Within MACE-MPA-0 (machine-learned potential), Ba2NiCu3Si2 (P3m1) is found to have a K0 of 53 GPa.
the lithium oxide LiO (#225) was studied in r²SCAN, where its DOS near EF (about ±0.2 eV) equals 1.225 states/eV per atom, its mean magnitude of the group velocity on the Fermi surface equals 2.543 10⁵ m/s and its relative energy vs. the P63/mmc polymorph equals 590.5 meV per atom.